First-principles data

rock-salt rubidium fluoride was studied in PBEsol, Reuss's bound at 300 K, on the crystal relaxed again in that, where its incompressibility equals 25 GPa. Experimentally, it has a bulk modulus of 26.7 GPa (ultrasonic).
Within rev-vdW-DF2, Cd4As2Br3 in Pa-3, #205 is found to have a formation enthalpy of -0.49 eV per atom.